Calculated properties

optB86b-vdW gives SrCu₂ (space group P6/mmm) a ΔE_f of -0.1 eV atom⁻¹.
r²SCAN+rVV10 predicts that BiPtTe (space group P213) has a ΔE_f of -0.4 eV atom⁻¹.
r2SCAN predicts that ZrTaC2 (space group R-3m) has a ΔE_f of -0.9 eV atom⁻¹.
r2SCAN gives ZrAu₃ (space group Pmmn) a ΔE_f of -0.5 eV atom⁻¹.
r2SCAN gives RbErZnSe₃ (space group Cmcm) a ΔE_f of -1.6 eV atom⁻¹.
r2SCAN predicts that Sc₂Mo (space group Cmcm) has a ΔE_f of 0.2 eV atom⁻¹.
r2SCAN gives tavorite vanadium fluorophosphate a ΔE_f of -2.6 eV atom⁻¹.
r2SCAN gives Co2Pt (space group Pnma) a ΔE_f of -0.1 eV atom⁻¹.
r2SCAN predicts that Y₂Sc₂Ga₂O (space group I4/mmm) has a ΔE_f of -1.5 eV atom⁻¹.
r²SCAN+U predicts that Mn3Fe4V6O24 (space group P-1) has a ΔE_f of -2.2 eV atom⁻¹.
r2SCAN predicts that Ti₃Al₂O (space group P4₁32) has a ΔE_f of -1.3 eV atom⁻¹.
r2SCAN gives Mn3As (space group Cmcm) a ΔE_f of -0.1 eV atom⁻¹.